OH-terminated amorphous InGaZnO$_4$ (6.9 OH nm⁻²), band of the W-O stretch of O bonded to Ga and W (mixed with the Ga-O stretch of O bonded to Ga and W; one mode per cell) at the reacting site before the step O-WF5* + H2O → O-WF4(OH)* + HF (earlier: WF6 binds at O-H and loses F as HF), 1.2 nm² cell | r2SCAN+rVV10 (remark: such values missed their lab check in r2SCAN+rVV10; one small patch, and a learned potential made the glass) | harmonic wavenumber: 871 cm^-1 | harmonic wavenumber with deuterium substituted for hydrogen: 874 cm^-1
monoclinic HfO$_2$, F–Ti complex (F$_{O}$–Ti$_{Hf}$), charge -1, spin 1, on the O site with 3 Hf at a mean 2.08 Å, about C1 symmetry, nucleus: Hf with 7 O at 2.06 to 2.25 Å, 4.0 Å from the atom with the most spin | r2SCAN on HSE06 geometries (remark: hardly checked against measurements for such a metal; the isotropic part lacks core polarization) | isotropic hyperfine coupling constant of ¹⁷⁷Hf: 2.74 MHz | ¹⁷⁷Hf anisotropic hyperfine parameter b (A∥ = a + 2b): 0.22 MHz